compound, case, functional, remark, "log10 of the fractional coverage of physisorbed or chemisorbed intact molecules in equilibrium with the gas at 250 °C, not counting reactions"
non-crystalline HfO₂ with 6.7 surface OH groups per square nanometer, "HfCl4 adsorbed on a full inhibitor layer of aniline (bound by aniline + OH* → C6H6N* + H2O; 4.2 per nm²), less one molecule per cell,, 1.19 nm² cell, gas at 10 Pa", transition-state theory on rev-vdW-DF2//r²SCAN+rVV10, not checked against measurements; it binds more strongly between the inhibitors; one patch of a glass that a learned potential made; rates may be too high at low temperature; with estimated vibrations, -8.7
bare tungsten(110), "H2 adsorbed on a full inhibitor layer of ethanethiol (bound by EtSH → C2H5S* + ½ H2; 6.1 per nm²), 1.48 nm² cell, gas at 10 Pa", transition-state theory on r²SCAN+rVV10, this method missed its lab check on layers' densities and losses, -6.3
wurtzite-phase ZnO(0001) hydroxylated to a coverage of 5.6 bridge-bonded OH per nm², "HfCl4 adsorbed on a full inhibitor layer of (dimethylamino)trimethylsilane (bound by SiMe3(NMe2) + H* → SiC3H9* + C2H7N; 2.8 per nm²), 1.44 nm² cell, gas at 10 Pa", transition-state theory on r²SCAN+rVV10, not checked against measurements; it binds more strongly between the inhibitors; rates may be too high at low temperature; the polar slab has an unscreened field; with estimated vibrations, -10.3
clean (100)-oriented TiN surface, "W(CO)6 adsorbed on a full inhibitor layer of aniline (bound by aniline → C6H6N* + ½ H2; 4.5 per nm²), 1.78 nm² cell, gas at 10 Pa", transition-state theory on r²SCAN+rVV10, not checked against measurements; its electronic state is in doubt; with estimated vibrations, -10.4